First-principles data

| compound | symmetry | theory | energy of formation [eV/atom] |
|---|---|---|---|
| Cd<sub>2</sub>SiGeAs<sub>4</sub> | #82 | LDA | -0.08 |